Computed values

With r²SCAN+rVV10, we obtain for the etch step *Ga + *NH2 + HF(g) → *Ga-F + NH3(g) (HF turning NH2 into NH3) on GaN(0001), with NH2 on three in four of the top Ga atoms and NH3 on the rest (1.05 nm² cell) (remark: the polar slab has an unscreened field; the saddle covers only a later part of the step) a gallium-fluorine distance in the transition-state geometry, for the bond that forms of 2.73 angstrom, a nitrogen-hydrogen distance in the transition-state geometry, for the bond that forms of 1.04 angstrom, a r(F-H) at the TS, bond broken of 1.51 angstrom, a r(N-Ga) at the TS, bond broken of 1.99 angstrom and a lower bound on the magnitude of the transition-state imaginary frequency of 163 cm^-1.